PET-OMat-S (machine-learned potential) run on TaSb4 (No. 15), in the VSb4 lattice (remark: without LO-TO splitting) finished: maximum zone-center phonon frequency (no LO-TO splitting) = 211 1/cm
r2SCAN+SOC run on Mg2TiSn (No. 123) finished: average DOS within approximately ±0.2 eV of the Fermi level = 0.551 states/eV per atom
optPBE-vdW run on Pb3SnS4 (No. 12), under biaxial strain of +1.5% in the (001) plane (remark: without LO-TO splitting) finished: maximum zone-center phonon frequency (no LO-TO splitting) = 222 1/cm
MACE-MPA-0 (machine-learned potential) run on NaLi2Ac3Sb3H3 (No. 146) finished: atomic volume = 21.8 Å³/atom